Calculated properties

We ran ωB97X-D3(BJ) on gaseous Ge(SH)4⁺ (doublet, cation of: tetrakis(sulfanyl)germane) and found that its distance from the Ge centre to the nearest ligand S atom is 2.156 Å, its max. central atom-ligand distance d(Ge-S) is 2.257 Å, its S-Ge-S bond angle (min.) is 78 degrees and its widest angle at germanium between two Ge–S bonds is 122 degrees.